HISS run on O dangling bond (backed by one Hf) with Cl in place of the O near the interface of amorphous HfO2 on monolayer WSe2, distance from interface 1 into the amorphous HfO₂: 1.3 Å (remark: one site in one model; shallow levels aren't counted) finished: charge state of lowest formation energy for E_F from E_v to E_c of monolayer WSe₂ = 0.00 e